First-principles data

* one hydrogen atom introduced into the amorphous W₂C structure, one cell, deepest site, nearby atoms: W (2.04, 2.05, 2.12, 2.12, 2.18 Å), ZPE omitted: r2SCAN (remark: not checked against measurements; a learned potential made the glass) solution energy per atom at the most stable site relative to H₂ gas 0.02 eV
* an extra S atom in amorphous WSi2, in one cell, at the most stable site, with nearby atoms W 2.34, W 2.40, W 2.40, Si 2.41 Å away, without zero-point energy: PBEsol on rescaled r2SCAN geometries (remark: not checked against measurements; a most stable site has a host atom moved to another place, and a lower one may have been missed; a learned potential made the glass) solution energy per atom at the most stable site relative to triplet S₂ gas -1.25 eV
* an extra B atom in amorphous TaN, in one cell, at the most stable site, with nearby atoms Ta 2.20, Ta 2.28, Ta 2.28, Ta 2.32, Ta 2.36, Ta 2.41 Å away, without zero-point energy: PBEsol on rescaled r2SCAN geometries (remark: not checked against measurements; a most stable site has a host atom moved to another place, and a lower one may have been missed; a learned potential made the glass) solution energy per atom at the lowest-energy site, referenced to α-rhombohedral B -0.46 eV
* an extra N atom in amorphous Mo2C, mean over cells, without zero-point energy: r2SCAN (remark: not checked against measurements; a most stable site has a host atom moved to another place, and a lower one may have been missed; a cell of the glass isn't fully settled; a learned potential made the glass) solution energy per atom at the most stable site relative to N₂ gas -1.21 eV
* one argon atom introduced into the amorphous TiN structure, in one cell, at the most stable site, with nearby atoms Ti 2.44, Ti 2.61, Ti 2.64, N 2.69 Å away, without zero-point energy: r2SCAN (remark: not checked against measurements; the glass itself settled at a site, which makes this unsure; a most stable site has a host atom moved to another place, and a lower one may have been missed; a learned potential made the glass) ΔE_sol,min per atom (Ar gas reference) 2.23 eV
* one boron atom introduced into the amorphous TiSi structure, in one cell, at the most stable site, with nearby atoms Si 2.06, Si 2.08, Ti 2.19, Ti 2.26, Ti 2.27, Ti 2.37, Ti 2.38 Å away, without zero-point energy: PBEsol on rescaled r2SCAN geometries (remark: not checked against measurements; a learned potential made the glass) solution energy per atom at the lowest-energy site, referenced to α-rhombohedral B -0.80 eV
* one helium atom introduced into the amorphous Ta₂N structure, in one cell, at the most stable site, with nearby atoms Ta 1.98, N 2.37, Ta 2.50 Å away, without zero-point energy: r2SCAN (remark: not checked against measurements; a most stable site has a host atom moved to another place, and a lower one may have been missed; a learned potential made the glass) ΔE_sol,min per atom (He gas reference) 1.21 eV
* one chlorine atom introduced into the amorphous TiSi structure, one cell, deepest site, nearby atoms: Ti (2.40, 2.43, 2.44, 2.51, 2.70 Å), ZPE omitted: PBEsol on rescaled r2SCAN geometries (remark: not checked against measurements; a site's energy may be too low, if the glass itself settled; a most stable site has a host atom moved to another place, and a lower one may have been missed; a learned potential made the glass) solution energy per atom at the most stable site relative to Cl₂ gas -0.55 eV
* one carbon atom introduced into the amorphous Ti₃₅Al₁₅N₅₀ structure, in one cell, at the most stable site, with nearby atoms Ti 1.95, Al 1.97, Ti 2.08, Ti 2.22, Ti 2.32, Ti 2.48 Å away, without zero-point energy: r2SCAN (remark: not checked against measurements; the glass itself settled at a site, which makes this unsure; a learned potential made the glass) E_s at the most stable site per atom (diamond reference) -0.73 eV
* an extra C atom in amorphous TaN, in one cell, at the most stable site, with nearby atoms Ta 2.10, Ta 2.10, Ta 2.11, Ta 2.28, Ta 2.34, Ta 2.39 Å away, without zero-point energy: r2SCAN (remark: not checked against measurements; the glass itself settled at a site, which makes this unsure; a most stable site has a host atom moved to another place, and a lower one may have been missed; a learned potential made the glass) E_s at the most stable site per atom (diamond reference) -1.25 eV
* one nitrogen atom introduced into the amorphous W₂C structure, no ZPVE, mean of per-cell values: r2SCAN (remark: not checked against measurements; a most stable site has a host atom moved to another place, and a lower one may have been missed; a learned potential made the glass) solution energy per atom at the most stable site relative to N₂ gas -1.19 eV
* one helium atom introduced into the amorphous TiN structure, in one cell, at the most stable site, with nearby atoms Ti 2.08, N 2.34, N 2.36, Ti 2.40, Ti 2.53 Å away, without zero-point energy: PBEsol on rescaled r2SCAN geometries (remark: not checked against measurements; a learned potential made the glass) ΔE_sol,min per atom (He gas reference) 1.12 eV
* an extra Br atom in amorphous Ti37Al27C36, in one cell, at the most stable site, with nearby atoms Al 2.51, Ti 2.62, Ti 2.66, Ti 2.74 Å away, without zero-point energy: RPBE on rescaled r2SCAN geometries (remark: not checked against measurements; the glass itself settled at a site, which makes this unsure; a most stable site has a host atom moved to another place, and a lower one may have been missed; a learned potential made the glass) solution energy per atom at the most stable site relative to Br₂ gas 0.18 eV
* one boron atom introduced into the amorphous Ru₅₀Ta₅₀ structure, in one cell, at the most stable site, with nearby atoms Ru 2.08, Ru 2.14, Ru 2.18, Ta 2.31, Ru 2.50, Ta 2.59, Ta 2.61, Ta 2.67 Å away, without zero-point energy: RPBE on rescaled r2SCAN geometries (remark: not checked against measurements; a learned potential made the glass) solution energy per atom at the lowest-energy site, referenced to α-rhombohedral B -1.24 eV